First-principles data

DFT-PBE predicts that PtTiS4 (P2/m) (on the lattice of TiPtSe4) has a theoretical VBM–CBM gap of 0.22 eV.

PBE+D3 gives Ga5AsSb4 (Imm2) (-0.75% uniaxial strain along [100]) a theoretical VBM–CBM gap of 0.00 eV. In the lab, unstrained GaAs0.2Sb0.8 (alloy, F-43m) shows a band gap of 0.68 eV (polycrystal, 300 K, optical).